Calculated properties

Na2PtSe2 (Cmc21), (010) surface, ending in Se over Na; DFT (r2SCAN); γ_surf: 0.51 J m-2
Ag2FeF6 (C2/m), (001) surface, ending in half a plane of Ag over 3 F; DFT (r2SCAN); γ_surf: 0.48 J m-2
Ba3Hf2O7 (I4/mmm), (001)-oriented surface, O termination above Ba; DFT (r2SCAN); γ_surf: 0.57 J m-2
Ce2Mo2C3 (C2/m), (100)-oriented surface, half a plane of C termination above Ce; DFT (r2SCAN); γ_surf: 2.09 J m-2
Y2Au2In (P4/mbm), (201)-oriented surface, Au termination above Y; DFT (r2SCAN); γ_surf: 1.04 J m-2
Ca3CrN3 (Cmcm), (110)-oriented surface, Ca termination above N and Ca; DFT (r2SCAN); γ_surf: 1.40 J m-2
Ag6VF12 (R-3), (0001)-oriented surface, 3 F termination above 3 F and 3 Ag; DFT (r2SCAN); γ_surf: 0.20 J m-2
6H-perovskite Ba3MgRu2O9, (0001)-oriented surface, half a plane of Mg termination above 3 O; DFT (r2SCAN); γ_surf: 1.19 J m-2
YCoIn5 (P4/mmm), (100) surface, ending in half a plane of In over YCoIn2; DFT (r2SCAN); γ_surf: 1.03 J m-2
Nb15MoO40F (C2), (10-1)-oriented surface, O termination above Nb (out of NbO), O, O (out of NbO), Nb (out of NbO), O, O (out of NbO), O, Nb (out of NbO), O, O (out of NbO), O and Nb; DFT (r2SCAN); γ_surf: 0.88 J m-2
Mg2CoRh5B2 (P4/mbm), (100)-oriented surface, Rh termination above Mg; DFT (r2SCAN); γ_surf: 2.22 J m-2
Cr3Al4 (I4/mmm), (101)-oriented surface, half a plane of Cr termination above Al and Cr; DFT (r2SCAN); γ_surf: 1.86 J m-2
AgCrF7 (Pnma), (001)-oriented surface, 2 F (out of CrF2) termination above F, Cr (out of CrF2), F, 2 F, F, Ag, Ag, F, 2 F, F, CrF2, F, F and CrF2; DFT (r2SCAN); γ_surf: 0.18 J m-2
BaSb2 (P2_1/m), (001)-oriented surface, Sb termination above Ba; r2SCAN+rVV10; γ_surf: 0.75 J m-2
titanium(III) oxide (Ti2O3) (Immm), (011)-oriented surface, O termination above Ti, O and Ti; r2SCAN+U; γ_surf: 1.01 J m-2
ordered Hf0.5Ti0.5F3 (R-3m), (01-12)-oriented surface, F termination above HfTiF4; r2SCAN+U; γ_surf: 0.40 J m-2
Ba3SiO (Pnma), (100)-oriented surface, 2 Ba termination above Si; r2SCAN+rVV10 (remark: The ionisation energy lies outside the usual range, so it may be wrong); γ_surf: 0.59 J m-2
Sr2Hf3O8 (C2/m), (100) surface, ending in Sr over 4 O; DFT (r2SCAN); γ_surf: 0.83 J m-2
cesium tetrathiomolybdate (Cs2MoS4) (Pnma), (101)-oriented surface, 2 S termination above Cs; r2SCAN+rVV10; γ_surf: 0.27 J m-2
IrSn2 (Fm-3m), (110)-oriented surface, IrSn2 termination above IrSn2; DFT (r2SCAN); γ_surf: 1.01 J m-2
Mn3As (Cmcm), (110) surface, ending in Mn over As; DFT (r2SCAN); γ_surf: 1.39 J m-2
ScRuGe2 (Pbam), (110)-oriented surface, 2 Ge termination above 2 Sc and ScRu2Ge4; DFT (r2SCAN); γ_surf: 1.30 J m-2
NdGeSi (Imma), (001)-oriented surface, Ge termination above Nd; DFT (r2SCAN); γ_surf: 0.66 J m-2
LaBi (Fm-3m), (111) surface, ending in half a plane of La over Bi; r2SCAN+rVV10; γ_surf: 1.33 J m-2